First-principles data

Task: estimate the r2SCAN ΔSCF result for the metal atom (of those within 4 Å) whose 1s level changes most at interstitial H (charge +1) in amorphous InGaZnO4 of low density (5.53 g/cm³) (remark: not checked against measurements; a learned potential made the glass; some sites aren't minima in HSE06; some sites include a lasting rearrangement of the glass).
Answer: 1σ of the Zn 2p CLS (N = 11 sites with Zn as that atom) 0.25 eV

Task: estimate the DD-r2SCAN + one-dimensional multiphonon theory with HSE06 coupling result for beryllium on the carbon site (Be_C) in 4H-SiC (at a cubic (k) C lattice site, total spin moment 0 μB in the +4 charge state and 1 μB in the +3 charge state) (remark: it has rearranged away from the named sites; an unsure charge correction; the repulsion is overstated; such values missed their lab check badly, and real capture can be far faster).
Answer: direct non-radiative multiphonon capture cross-section for holes at 300 K, defect initially in charge state +3 9.6e-22 cm²

Q: What does transition-state theory on rev-vdW-DF2//r2SCAN+rVV10 give for (cyclopentadienyl)trimethoxohafnium adsorbed on bare TiN(100) (1.16 nm² cell) (remark: not checked against measurements; crowded by its periodic images)?
A: The Arrhenius Ea for molecular desorption at 250 °C is 2.79 eV, the log10(k_des/s⁻¹) for molecular desorption at 150 °C is -10.4, the log10(k_des/s⁻¹) for molecular desorption at 250 °C is -4.0, the log10(k_des/s⁻¹) for molecular desorption at 350 °C is 0.3 and the log10(k_des/s⁻¹) for molecular desorption at 450 °C is 3.4.

Q: What does LAK on r2SCAN geometries give for a Ga atom (neighbours O at 1.82, 1.84, 1.86 and 2.19 Å; nearest metal Ga at 2.90 Å; 2.09 Å from the defect) at an O vacancy (charge +1; the missing O was bonded to 3 Ga; nearest metals Ga at 1.9 Å, Ga at 2.1 Å, Ga at 2.3 Å, Ga at 3.3 Å and In at 3.4 Å) in amorphous In-Ga oxide (In:Ga = 1:1) (remark: not checked against measurements; a learned potential made the glass; the structure isn't a minimum in HSE06; it may ionize in a larger cell; the isotropic part lacks core polarization; this form is never the stable one in HSE06)?
A: The ⁶⁹Ga Fermi-contact hyperfine constant is 275 MHz, the ⁶⁹Ga principal hyperfine coupling (smallest in magnitude) is 259 MHz, the intermediate-magnitude ⁶⁹Ga A-tensor principal component is 260 MHz and the largest-magnitude ⁶⁹Ga A-tensor principal component is 306 MHz.

Task: estimate the ωB97X-D3(BJ) result for the transition state of the gas-phase reaction HfCp2Cl2 + Si(OH)(NH2)3 → Hf(OSi(NH2)3)Cp2Cl + HCl (singlet path; second reactant: a molecular model of a silanol on nitride; surface modeled: silicon nitride).
Answer: length of the Hf-Cl bond being cleaved 3.38 Å, order of the breaking hafnium-chlorine bond from Mayer analysis 0.36, length of the H-O bond being cleaved 1.06 Å, order of the breaking hydrogen-oxygen bond from Mayer analysis 0.62, bond-forming Hf···O distance 2.12 Å and MBO(Hf···O) for the bond being formed 0.58

Q: What does r2SCAN + Boltzmann transport give for NiAs-type PtBi (remark: this method missed its lab check)?
A: The ρph along the a axis at 673 K is 23.7 μΩ-cm, the ρc(673 K), phonon-limited is 34.7 μΩ-cm and the phonon-limited electrical resistivity at 673 K, averaged over directions is 26.5 μΩ-cm.

Q: What does HSE06 on r2SCAN geometries give for an O atom (bonded to 3 In; 2.87 Å from the defect) at an O vacancy (charge 0; the missing O was bonded to 4 In; nearest metals In at 2.0 Å, In at 2.0 Å, In at 2.5 Å, In at 3.0 Å and Zn at 3.4 Å) in amorphous In-Ga-Zn oxide (In:Ga:Zn = 10:1:1) (remark: such values missed their lab check; a learned potential made the glass; it may ionize in a larger cell)?
A: The C_Q (e²qQ/h) of ¹⁷O is 4.96 MHz.

Q: What does HSE06 ΔSCF on r2SCAN geometries give for the O atom (of those within 4 Å) whose 1s level changes most at an O vacancy holding one H (charge +1) in indium gallium oxide (amorphous, 3 In per 1 Ga) (remark: not checked against measurements; a learned potential made the glass; without the cell's charged background, about 0.2 eV higher per unit of positive charge; some sites include a lasting rearrangement of the glass)?
A: The average O 1s chemical shift from the mean oxygen binding energy in the defect-free film (12 sites) is 0.05 eV, the minimum ΔEB(O 1s) over 12 sites, referenced to the mean for O in the defect-free film is -0.53 eV, the highest O 1s core-level shift among 12 sites, relative to the mean O 1s binding energy of the defect-free film is 0.59 eV, the site-averaged oxygen 1s core-electron binding energy shift (ΔCEBE) for the 3 sites bonded to 2 indium and 1 gallium atoms, relative to the oxygen mean in the defect-free film is -0.05 eV and the O 1s XPS binding-energy shift from the element's average in the defect-free film (mean over the 4 sites 4-fold coordinated by In) is -0.13 eV.

Q: What does HSE06 on r2SCAN geometries give for an O atom (bonded to 1 In, 1 Ga and 1 Zn; to 1 In, 1 Ga and 2 Zn without the defect; 3.93 Å from the defect) at an O vacancy holding two H (charge 0; as two H on metals; the missing O was bonded to 4 In; nearest metals In at 1.9 Å, In at 2.4 Å, In at 2.6 Å, In at 3.5 Å and In at 3.6 Å) in amorphous In-Ga-Zn oxide (In:Ga:Zn = 2:1:1) (remark: such values missed their lab check; a learned potential made the glass; includes a lasting rearrangement of the glass)?
A: The C_Q (e²qQ/h) of ¹⁷O is 4.67 MHz.

Q: What does PBEsol ΔSCF on HSE06 geometries give for a Ga atom (bonded to 1 H at 1.54 Å and 3 O at 1.81 to 1.87 Å; bonded to the added H; 2.8 Å into the amorphous SiO2 from the interface at the N face (000-1) of GaN) at interstitial H (charge -1; 4.0 Å into the amorphous SiO2 from the interface at the N face (000-1) of GaN) in a stack of SiO2 on the polar faces of GaN (remark: atoms' shifts narrowly missed their lab check; one small model of the interface; atoms move off their sites; includes this model's interface dipole)?
A: The ΔEB(Ga 2p) with respect to the mean EB inside the GaN without the defect is -1.11 eV, the initial-state (IS) core-level shift ΔEIS of Ga 2p, with the mean binding energy inside the defect-free GaN taken as zero is -2.03 eV and the core-hole relaxation part of the Ga 2p chemical shift with respect to the mean line inside the defect-free GaN is 0.92 eV.

Q: What does r2SCAN+rVV10//rev-vdW-DF2 give for the reaction SiN(CH3)2* → N(CH3)2* + Si* on Si-terminated TiSi(210) (axes b < c < a) (remark: not checked against measurements)?
A: The energy of reaction with all species adsorbed separately is 0.32 eV.

Q: What does rev-vdW-DF2 give for platinum incorporated substitutionally at one lattice site 4.0 Å into ferromagnetic cobalt from its (0001) surface?
A: The vertical position of Pt above the clean surface's outermost atoms is -3.92 Å, the deviation of the platinum atom from the regular lattice position is 0.05 Å, the distance between Pt and the closest Co atom is 2.52 Å, the q_Bader(Pt) is -0.69 e, the change in the slab's magnetic moment is -0.9 μB and the maximal displacement magnitude among host atoms is 0.10 Å.

Task: estimate the PBE0-D3(BJ)/SMD//B3LYP-D4 result for the aqueous cleavage of the Si-O bond of Si(OSiH3)2F-OSiH3 (a cluster model of SiO2) by HCl (3 further explicit waters, etchant at 1 mol/L, its parts already together, associative path) (remark: this method missed its lab check).
Answer: relative Gibbs energy of the pre-reactive complex (25 °C, separated reactants as zero) 28.5 kJ/mol, free energy of the adduct intermediate relative to the isolated reactants at 25 °C 83.0 kJ/mol, G(TS2) − G(separated reactants) for Si–O bond breaking with H transfer at 25 °C 97.2 kJ/mol and Gibbs free energy of the product complex relative to the separated reactants at 25 °C 80.1 kJ/mol

Q: What does hybrid DFT (HSE06) give for Mg on Si's site next to N on O's site in alpha-quartz SiO2 (P3221) (charge +1, spin 1, about C1 symmetry, nucleus: N with 1 O at 1.25 Å and 1 Si at 1.93 Å, part of the defect and with the most spin)?
A: The integrated p spin density inside the atomic PAW sphere is 0.925 electrons.

Task: estimate the RPBE molecular dynamics result for one impact of a neutral 14.3 eV Xe atom on clean (111) surface of platinum (impact at 45° to the surface normal on a slab at 0 K, incoming line at perpendicular distances of 0.44 and 1.89 Å from two uppermost Pt atoms) (remark: not checked against measurements; one trajectory, not a mean).
Answer: maximum penetration depth of Xe below the topmost surface atom (negative if above it) -1.62 Å and greatest recoil energy of any of the slab's atoms 5.55 eV

Q: What does r2SCAN on PBEsol geometries give for Ta-site Ti impurity at the edge dislocation (b = 1/2⟨111⟩) in cubic Ta (Im-3m, No. 229) (b = 1/2⟨111⟩, ξ ∥ ⟨112⟩, (110) glide plane, defect repeated periodically every 8.0 Å along the line) (remark: this method missed its lab check)?
A: The Eb to the dislocation, positive if attractive is 0.31 eV.